First-principles data

With r2SCAN+rVV10 with HSE06 band edges, we obtain for a Nb2Se(100) contact on BaS(100) (remark: this method failed a lab check: a barrier's change between two metals on one substrate) a Schottky barrier to the conduction band of 0.297 eV and a Schottky barrier to the valence band of 2.77 eV.

With r2SCAN+rVV10, we obtain for an YRh2(100)/MgS(100) stack a shortest interatomic distance across the interface of 2.41 Å and an interfacial dipole of 1.46 eV.

Calculations on a TiN(100) contact on NaN3(11-20) with r2SCAN+rVV10 with HSE06 band edges (remark: this method failed a lab check: a barrier's change between two metals on one substrate) yield a Schottky barrier to the conduction band of 1.09 eV and a Schottky barrier to the valence band of 4.14 eV.

Calculations on a TiSi(001) contact on MgTe(11-20) with r2SCAN+rVV10 with HSE06 band edges (remark: this method failed a lab check: a barrier's change between two metals on one substrate) yield a Schottky barrier to the conduction band of 1.27 eV and a Schottky barrier to the valence band of 1.84 eV.

With r2SCAN+rVV10, we obtain for a ZnPdF6(01-12)/4H SiC(11-20) stack a work of separation (WoS) of 3.45 J m-2, a shortest interatomic distance across the interface of 1.44 Å and an interfacial dipole of 2.65 eV.

With r2SCAN+rVV10 with HSE06 band edges, we obtain for Fm-3m CaF2(111) on P63mc CdBr2(0001) [4H polytype] a valence band lineup (CaF2 measured from CdBr2) of -1.29 eV and a conduction band lineup (CaF2 measured from CdBr2) of 4.31 eV.

With HSE06+SOC, we obtain for the In0.5625Al0.125Ga0.3125As/InAs0.3125P0.6875 heterojunction, coherently strained to (001)-oriented InP a conduction band lineup (InAs0.3125P0.6875 measured from In0.5625Al0.125Ga0.3125As) of 0.0811 eV, a valence band lineup (In0.5625Al0.125Ga0.3125As measured from InAs0.3125P0.6875) of 0.168 eV, a theoretical energy gap of In0.5625Al0.125Ga0.3125As of 0.771 eV and a theoretical energy gap of InAs0.3125P0.6875 of 1.02 eV.

Calculations on Zr2TaNb2Al15 (I4/mmm) with DFT (r2SCAN) yield a formation energy per atom of -0.44 eV per atom.